Crystal & Space group & Case & Functional & Remark & Result \\
\hline
bare W(110) slab & - & reaction Hf(MeCp)2Me(OMe) → C14H19HfO* + H* (by C-H scission; Hf(MeCp)2Me(OMe) = methoxo(methyl)bis(methylcyclopentadienyl)hafnium) at a full inhibitor layer of ethanol (bound by EtOH → C2H5O* + ½ H2; 6.7 per nm²), less one molecule per cell,, 1.48 nm² of surface per supercell & r2SCAN+rVV10 & the reference layer relaxed to a lower form & reacting C···H separation at the transition state 1.96 Å; reacting H···W separation at the transition state 1.92 Å; reacting C···W separation at the transition state 3.18 Å \\
Ti(N(CH3)2)2Cl adsorbed on Al-terminated γ-TiAl(110) & - & - & rev-vdW-DF2 & - & minimum Ti-Ti bond length between adsorbate and surface 2.80 Å; minimum bond length from adsorbed-species titanium to surface aluminum 2.82 Å; minimum bond length from adsorbed-species nitrogen to surface aluminum 2.00 Å; Ti–N bond length in the adsorbate 2.12 Å; C–N bond length in the adsorbate 1.48 Å; Ti–Cl bond length in the adsorbate 2.27 Å \\
gaseous RuOCl & - & name: chlorooxoruthenium & binary-encounter-Bethe (BEB) theory on Hartree-Fock orbitals with an ωB97M-V threshold & not checked against measurements; its ionization threshold is unsure; Hartree-Fock's electronic state may differ from DFT's; a ground state's spin is unsure & total electron impact ionisation cross-section at 70 eV 8.80 Å²; total electron impact ionisation cross-section at 100 eV 8.76 Å²; total electron impact ionisation cross-section at 200 eV 7.25 Å²; total electron impact ionisation cross-section at 500 eV 4.42 Å²; total electron impact ionisation cross-section at 1000 eV 2.72 Å² \\
an isolated pair of neutral P and Fe atoms & - & lowest electronic state found, classical scattering by the repulsive part of the potential, P striking Fe at rest, by laboratory energy & scalar-relativistic r2SCAN & not checked against measurements & nuclear stopping cross section at 155 eV 206 eV Å²; nuclear stopping cross section at 466 eV 377 eV Å²; nuclear stopping cross section at 1555 eV 624 eV Å²; nuclear stopping cross section at 4664 eV 861 eV Å² \\
bare Co(0001) slab & - & reaction HfCl4 → HfCl3* + Cl* at a full inhibitor layer of ethanol (bound by EtOH → C2H5O* + ½ H2; 5.4 per nm²), 10 Pa gas pressure, 1.47 nm² cell & transition-state theory on optB88-vdW//r2SCAN+rVV10 & not checked against measurements; from a constrained structure, not a true saddle; the inhibitors move aside, over an unknown barrier; the product can fall back, so it assumes a further step that takes 1 s; the top may be a constrained point on the way into the layer; with estimated vibrations & log10(r$_{net}$ / s⁻¹) per site at 150 °C, competing reactions neglected -6.4; log10(r$_{net}$ / s⁻¹) per site at 250 °C, competing reactions neglected -7.6; log10(r$_{net}$ / s⁻¹) per site at 350 °C, competing reactions neglected -8.3 \\
gas-phase reaction Ga(NEtMe)3 + HF → GaF(NEtMe)2 + HNEtMe & - & - & ωB97M-V//PBE0-D3(BJ) & not checked against measurements; the reactants first form a complex; the barrier from the reactants' complex may be much higher & ΔH‡ (298 K), one step, relative to separated reactants -47.3 kJ mol⁻¹; single-step activation free energy from separated reactants at 298 K and 1 bar -3 kJ mol⁻¹; single-step activation free energy from separated reactants at 500 K and 1 bar 29 kJ mol⁻¹; single-step activation free energy from separated reactants at 700 K and 1 bar 62 kJ mol⁻¹ \\
amorphous indium-zinc oxide (1:3 In:Zn) & - & O atom (neighbours Zn at 1.97 Å (which has 5 O), In at 2.06 Å (3 O), In at 2.28 Å (6 O); 3.36 Å from the defect) at an O vacancy (charge +1; the missing O was bonded to 2 In and 2 Zn; nearest metals In at 1.8 Å, In at 2.3 Å, Zn at 2.5 Å, Zn at 2.9 Å and Zn at 2.9 Å) & r2SCAN & not checked against measurements; a learned potential made the glass; it may ionize in a larger cell; this form is never the stable one in HSE06 & isotropic hyperfine interaction constant of the ¹⁷O nucleus -43.8 MHz; ¹⁷O hyperfine principal value (smallest in magnitude) -29.8 MHz; intermediate-magnitude ¹⁷O A-tensor principal component -30.1 MHz; largest-magnitude ¹⁷O A-tensor principal component -71.6 MHz \\
mono-H-terminated Si(100)-(2×1) (one H bonded to each dimer atom) & - & etch step H(g) → H (on its neighbour Si), with none of the surface's bonds parted (the first reaction of H• near the Si-Si back bond of (*Si)2SiH2; once the site has reacted with 1 H2), periodic surface cell, 1.18 nm² in area & RPBE//r2SCAN+rVV10 & not checked against measurements & reaction energy ΔE$_r$ from the isolated reactants to the product -0.68 eV \\
CHCHCHCHCHC* dissociation to CCHCHCHCHC* + H* at the (111) surface of rhodium & - & - & rev-vdW-DF2 & - & d$_{TS}$(C-H), breaking bond 1.59 Å; abs(ν$_{imag}$) at the TS, rigid slab 787 cm^-1; total net Bader charge of the adsorbed species in the TS geometry -0.60 e; zero-point energy correction to the forward activation energy -0.12 eV \\
amorphous La2O3 & - & - & r2SCAN on r2SCAN+rVV10 cells & a learned potential made the glass & static dielectric constant 26.45; electronic dielectric constant 4.24 \\
the reaction 4 Ru(tmm)(CO)3(g) + 95/3 Al(CH3)3(g) + 16/3 H2(g) → Ru4Al13(s) + 56/3 AlH(CH3)2(g) + 8 C2H2(g) + 12 CO(g) + 173/3 CH3(g) & - & tmm: trimethylenemethane & RPBE//rev-vdW-DF2 & this method missed its lab check, putting depositions too far uphill & electronic reaction energy ΔE$_r$ 121.11 eV; reaction free energy at 200 °C with each gas at 1 bar 75.91 eV; reaction free energy at 300 °C with each gas at 1 bar 68.01 eV; reaction free energy at 400 °C with each gas at 1 bar 60.17 eV \\
H-covered Ge(001)-2×1, with its top layer of Si & - & band of the Si-H stretch of SiH2 bonded to two Ge (4 modes per cell) at the reacting site before the step H* + H* → H2(g) (with both atoms from the first of two neighbouring top atoms that aren't dimerised (SiH-H and SiH-H); each site atom also has an outer H), 2.6 nm² cell & r2SCAN+rVV10 & - & lowest harmonic normal-mode frequency within the band 2155 cm^-1; max. harmonic freq. in the band 2202 cm^-1; harmonic IR band position for out-of-plane polarization 2185 cm^-1; band position (harmonic, electric vector parallel to the surface) 2167 cm^-1 \\
bare α-Al2O3(0001) & - & etch step (*F)2(*O)3AlF → the surface without it + AlF3(g) (AlF3 leaving; once the site has reacted with 3 HF), 1.37 nm² cell & rev-vdW-DF2//r2SCAN+rVV10 & not checked against measurements; it's only for a move to another site; other bonds change too; the saddle may be that of another motion & reverse activation barrier relative to the adsorbed products 2.37 eV; overall activation energy with desorption included, taken as the largest climb from any state to a later one 5.51 eV \\
BaRhGe$_3$ (barium rhodium germanide) & #107 & relaxed using the r2SCAN functional & HSE06 & - & ballistic conductance per unit area across the (001) plane 0.386 ×10¹⁵ S/m²; ballistic conductance per unit area across the (100) plane 0.329 ×10¹⁵ S/m²; ballistic conductance per unit area across the (110) plane 0.321 ×10¹⁵ S/m²; ballistic conductance per unit area across the (101) plane 0.354 ×10¹⁵ S/m²; ballistic conductance per unit area across the (111) plane 0.334 ×10¹⁵ S/m² \\
polar orthorhombic (Pca21) ZrO2 with Ga on 6.25% of the cation sites and F on 3.12% of the anion sites & - & stress-free, one quasi-random Zr30Ga2O62F2 cell, uniform polarization reversal with the polar and spacer layers swapping roles & HSE06 on r2SCAN+rVV10 geometries & - & theoretical E$_{gap}$ (at the transition state) 5.67 eV \\
ferroelectric Pca2_1 HfO$_2$(001) film sandwiched between Ti-terminated TiN(111) electrodes under short-circuit conditions & - & 4-cation-layer film, NaCl-type TiN coherently strained to it, single domain, atomically abrupt interfaces, cubic fluorite as the polarization reference & r2SCAN+rVV10 & not checked against measurements & lower principal value of the electrode's lattice-mismatch strain when fitted to the film (positive if stretched) 0.7 %; max. principal electrode strain for lattice matching to the film (tensile > 0) 1.0 % \\